First-principles data

crystal & space group & case & method & remark & result \\
\hline
Ge4SSe2Te & Pm & +2% biaxial strain in the (001) plane, other dimensions held & rev-vdW-DF2 & - & mean nearest-neighbour distance 2.559 Å; shortest Ge–neighbor distance in the first coordination shell 2.408 Å; longest Ge–neighbour distance in the first coordination sphere 2.828 Å \\
RbK2Mn2F7 & I4/mmm & +1% biaxial strain in the (001) plane & MACE-MPA-0 (machine-learned potential) & not the ground state & atomic volume 17.3 Å3/atom \\
Ti$_2$MoSe$_6$ & C2/m & with the lattice vectors of MoSn$_2$Se$_6$ & HSEsol & - & calculated band-gap energy 0.00 eV \\
ordered AlP$_{0.8}$As$_{0.2}$ & I-4 & - & GFN1-xTB (tight binding) & - & lowest zone-center optical phonon frequency (negative if imaginary) 115.2 cm-1 \\